At the DFT-r2SCAN level, Hf2CP [P6_3/mmc, #194] shows an incompressibility of 192 GPa. According to DFT-r2SCAN, TbZnPO [P4/nmm, #129] has a ρ of 6.86 g/cc and a ΔE vs. competing phases of 32 meV per atom. According to r2SCAN, from the optical spectrum, Ta3CoAl2C [Fd-3m, #227] has a plasma frequency ωp of the free electrons of 2.31 eV. At the Boltzmann equation in the hybrid HSE06 level, Ca2Ni3O8 [C2/m, #12] shows a HSE06 BTE fraction of phonon thermal conductivity arising from intermode tunneling at 300 K of 1.13 %, a max-to-min anisotropy ratio of the phonon thermal conductivity at 300 K from HSE06 BTE calculations of 1.73, a κL along the lowest-κ direction at 300 K (HSE06, BTE) of 14.78 W m-1 K-1, a mean relative phonon linewidth at 300 K (HSE06) of 0.6 % and an average lattice thermal conductivity at 300 K (HSE06) of 20.96 W m-1 K-1. At the r2SCAN+rVV10 level, Hf2SiSe2 [R-3m, #166] shows an elastic shear modulus of 29 GPa and a Young's modulus of 72 GPa. According to DFT-r2SCAN, Fe13Si2 [P-1] has a maximum local magnetic moment of 2.75 μ_B, a μ_0M_s of 2.19 T, an absolute DOS spin polarization at EF of 30 % and a FM stabilisation energy against the most favourable competing order of 55 meV per magnetic atom. According to DFT-r2SCAN, NiPdTe [P4/nmm, #129] has a hyperbolic bandwidth of 0.00 eV, a C*ab of 7.1, a lightness index L* of 72, an a* of 7, a b* of 1 and a plasma energy (minimum over polarisation directions) of 4.12 eV. According to Boltzmann equation in r2SCAN, with O's mass set to 4, rock-salt SrO [Fm-3m] (temperature: 300, grain: 20, mass of: O, mass: 4.0) has an average lattice thermal conductivity at 300 K (BTE, r2SCAN) with the atomic mass of one element changed of 28.75 W m-1 K-1, a maximum directional κL at 300 K from the r2SCAN phonon Boltzmann transport equation with one element's mass modified of 28.75 W m-1 K-1, a lattice thermal conductivity along the least conductive direction at 300 K (BTE, r2SCAN, one element's atomic mass modified) of 28.75 W m-1 K-1, a κL,max/κL,min at 300 K (r²SCAN, BTE, mass of one element modified) of 1.00, a κ_lat (avg., isotopically pure, 300 K, r2SCAN-BTE, mass of one element modified) of 29.75 W m-1 K-1 and a mean phonon Γ/ω at 300 K (r2SCAN BTE, atomic mass of one species altered) of 2.02 %.